DFT results

C15 ScIr2 (space group Fd-3m, cubic) was studied in r²SCAN, intrinsic part, bands filled at 300 K, where its SHC for spin along the spin-current direction (r2SCAN) equals 0 ħ/e S/cm and its spin-Hall conductivity (SHC) at the r²SCAN level equals -498 ħ/e S/cm.